crystal; space group; case; functional; result
RhAl0.233Zn0.767; Pm-3m, cubic; random solid solution; DFT-r2SCAN; "average Rh–Al bond length 2.57 Å; average Rh–Zn bond length 2.59 Å"
Y0.125Ca0.875TiO3; Pnma, orthorhombic; random solid solution; r2SCAN+U; "average Y–O bond length 2.43 Å; average Ca–O bond length 2.50 Å"
La3Ir0.875Ta0.125O7; Cmcm, orthorhombic; random solid solution; DFT-r2SCAN; "average Ir–O bond length 1.99 Å; average Ta–O bond length 2.00 Å"
LaCu0.875Ga0.125O3; R-3c, rhombohedral; random solid solution; DFT-r2SCAN; "average Cu–O bond length 1.95 Å; average Ga–O bond length 1.96 Å"
Fe0.25Co0.75Sn2; I4/mcm, tetragonal; random solid solution; DFT-r2SCAN; "average Fe–Fe nearest-neighbor distance 2.51 Å; average Fe–Co bond length 2.61 Å; average Fe–Sn bond length 2.79 Å; average Co–Co nearest-neighbor distance 2.78 Å; average Co–Sn bond length 2.74 Å"
BeS0.492Se0.508; F-43m, cubic; random solid solution; DFT-r2SCAN; "average Be–S bond length 2.13 Å; average Be–Se bond length 2.22 Å"
Cd0.125Zn0.875GeP2; I-42d, tetragonal; random solid solution; DFT-r2SCAN; "average Cd–P bond length 2.51 Å; average Zn–P bond length 2.37 Å"
Ni0.5Zn0.5Pt; P4/mmm, tetragonal; random solid solution; DFT-r2SCAN; "average Ni–Ni nearest-neighbor distance 2.75 Å; average Ni–Zn bond length 2.77 Å; average Ni–Pt bond length 2.64 Å; average Zn–Zn nearest-neighbor distance 2.83 Å; average Zn–Pt bond length 2.65 Å"
W0.881Mo0.119S2; P63/mmc, hexagonal; random solid solution; r2SCAN+rVV10; "average W–S bond length 2.41 Å; average Mo–S bond length 2.41 Å"
Bi1.5Cr0.5Te3; R-3m, rhombohedral; random solid solution; r2SCAN+rVV10; "average Bi–Te bond length 3.15 Å; average Cr–Te bond length 2.83 Å"
RuAl0.733Ga0.267; Pm-3m, cubic; random solid solution; DFT-r2SCAN; "average Ru–Al bond length 2.59 Å; average Ru–Ga bond length 2.58 Å"
Au0.492Rh0.508; Fm-3m, cubic; random solid solution; DFT-r2SCAN; "average Au–Au nearest-neighbor distance 2.83 Å; average Au–Rh bond length 2.82 Å; average Rh–Rh nearest-neighbor distance 2.74 Å"